DFT results

Within r²SCAN+rVV10 on rescaled rev-vdW-DF2 geometries, Mo(100) with one Mo atom 3.0 Å below the surface replaced by Cu (remark: the same calculation in rev-vdW-DF2 missed its lab check on pure metals) is found to have an E<sub>sub</sub> (Cu replacing Mo, solid Cu and Mo as references) of 1.20 eV and an energy of segregation from the corresponding site 4.6 Å deep to this site (negative if favorable) of -0.20 eV. Within LAK on r²SCAN geometries, an O atom (bonded to 1 In, 1 Ga and 2 Zn at 1.86 to 2.46 Å) in amorphous In-Ga-Zn oxide (In:Ga:Zn = 1:1:4) (defect-free, quenched sample 4) (remark: such values missed their lab check; a learned potential made the glass) is found to have a NQCC C_Q for ¹⁷O of -2.92 MHz. Co(iPr-dad)2 adsorbed on Al/Co-terminated CoAl(110) (iPr-dad: 1,4-diisopropyl-1,4-diazabutadiene) was studied in rev-vdW-DF2, where its d(Co_ads–Al_surf), shortest equals 2.91 Å, its d(N_ads–Co_surf), shortest equals 1.98 Å, its d(C_ads–Co_surf), shortest equals 2.08 Å, its d(N_ads–Al_surf), shortest equals 2.06 Å, its d(H_ads–Co_surf), shortest equals 1.76 Å and its maximum C–C bond distance in the adsorbate equals 1.54 Å. t-ZrO<sub>2</sub> (space group P42/nmc) co-doped with 6.25% La and 6.25% Gd on cation sites plus 3.12% compensating V_O per O site (relaxed lattice parameters and positions (zero stress), one Zr<sub>28</sub>La<sub>2</sub>Gd<sub>2</sub>O<sub>62</sub> SQS, no configurational averaging) was studied in r²SCAN (remark: not checked against measurements), where its pseudocubic lattice parameter, shortest axis equals 5.156 Å, its pseudocubic lattice parameter b<sub>pc</sub>, with a<sub>pc</sub> ≤ b<sub>pc</sub> ≤ c<sub>pc</sub> equals 5.158 Å and its longest pseudocubic lattice parameter equals 5.219 Å. Within transition-state theory on rev-vdW-DF2//r²SCAN+rVV10, the reaction O-H* + Ru(EtCp)(dmpd) → O-Ru(EtCp)* + Hdmpd (Ru(EtCp)(dmpd) = (2,4-dimethylpentadienyl)(ethylcyclopentadienyl)ruthenium) on a-Al<sub>2</sub>O<sub>3</sub> with a surface OH coverage of 7.2 per nm² (1.11 nm² supercell, gas pressure 10 Pa) (remark: this method missed its lab check on sticking probabilities; crowded by its periodic images; one patch of a glass that a learned potential made; the slab has a lower form) is found to have an Arrhenius activation energy for reaction from the adsorbed state (250 °C) of 1.25 eV, a log10(k/s⁻¹) from the adsorbed state at 250 °C of -0.3, a log10 of the rate constant of the reverse reaction in s⁻¹ at 250 °C of 9.2 and a log10 of the reaction probability at 250 °C of -9.2. the gas-phase dissociation InI → In + I was studied in ωB97M-V//ωB97X-D3(BJ) (remark: not checked against measurements), where its bond dissociation energy at 0 K equals 3.11 eV. Within DD-PBE0, one added water molecule (whole or as two hydroxyls) in amorphous In-Zn oxide (In:Zn = 1:1) (at a site beside a void where it rests at charge 0 as two hydroxyls, with O bonded to Zn at 1.96 Å, In at 2.11 Å, and O bonded to In at 2.22 Å, In at 2.23 Å, In at 2.55 Å, Fermi level at the conduction band minimum, against water vapour) (remark: a learned potential made the glass; not checked against measurements, and a related check on crystals missed; without dispersion; one site in one model) is found to have a formation energy in charge state 0 of -0.98 eV. Within harmonic transition-state theory on RPBE//rev-vdW-DF2, loss of one I atom from adsorbed SiCl<sub>3</sub>I to the surface, forming SiCl<sub>3</sub>* and I*, on Si-terminated WSi<sub>2</sub>(112) in the tetragonal phase (remark: the reactant is unbound in this method, so this means little) is found to have a log10 of the forward rate constant in s⁻¹ at 200 °C of 6.6, a log10 of the forward rate constant in s⁻¹ at 300 °C of 7.7 and a log10 of the forward rate constant in s⁻¹ at 400 °C of 8.4.